First-principles data

Si-terminated CoSi2(111)/N-terminated TaN(0001) (WC type) coincidence interface with W on the Co site, solute coverage 1 atom per 0.86 nm², 7:12 coincidence cell, 10.9° rotation, TaN strained -2.2% and -2.2% / PBEsol (remark: not checked against measurements; an idealized interface, with no sites tried inside the TaN; a lower structure may exist; the clean interface may be only metastable) / segregation energy from its most stable form, off the lattice sites beside an empty Co site, in bulk CoSi2 (negative if bound) (most stable site) -2.44 eV